{"formula": "Hf5TiCuTe2", "sg": "Amm2", "xc": "vdW-DF2", "remark": "doubtful: it includes the strain energy of another functional's geometry", "ΔH_mix relative to Hf6CuTe2 (P-62m) and Ti6CuTe2 (P-62m) [meV per atom]": 14.56}